Formula  Space group  Functional  Field gradient Vzz (Ca) [×10²¹ V/m²]  Field gradient's asymmetry (Ca)  Quadrupole coupling size (Ca) [MHz]  Highest NQR line (Ca) [MHz]
CaMg₄S₅  No. 12  r²SCAN  0.46  0.49  0.453  0.095